DFT results

mTASK gives GeSbO2I [No. 107] a computed bandgap energy of 2.41 eV. r2SCAN gives LiAgAl2Te3Se [Cm] a computed bandgap energy of 1.42 eV. Measurements on unstrained Al0.25Ga0.25In0.5P (alloy, F-43m) find a band gap of 2.25 eV (disordered alloy, at direct-indirect crossover composition). HSE06 predicts that In2GaAlP4 [Pm] (-1% uniaxial strain along [010]) has a computed bandgap energy of 1.77 eV. r²SCAN+rVV10 predicts that Ba3SrNb2O9 [No. 164] has a computed bandgap energy of 3.44 eV.